formula & space group & system & functional & remark & result \\
\hline
m-HfO$_{2}$ & - & pair made of the O self-interstitial and W at the Hf position (O$_{i}$–W$_{Hf}$), charge +1, spin 1/2, about C1 symmetry, nucleus: O with 3 Hf at 2.05 to 2.11 Å, 4.35 Å from the atom with the most spin & DD-PBE0 on HSE06 geometries & this charge is never the stable one; the sign means little, as η is near 1 & nuclear quadrupole coupling constant of ¹⁷O 0.87 MHz \\
monoclinic O$_{2}$Zr & P2$_{1}$/c, No. 14 & pair made of Ta at the Zr position and Mg at the Zr position (Ta$_{Zr}$–Mg$_{Zr}$), charge -2, spin 1/2, about C1 symmetry, nucleus: O with 1 Ta at 2.02 Å and 2 Zr at 2.09 to 2.14 Å, 2.02 Å from the atom with the most spin & r2SCAN on HSE06 geometries & - & nuclear quadrupole coupling constant of ¹⁷O -1.43 MHz; net spin within the atom's Voronoi cell 0.029 electrons \\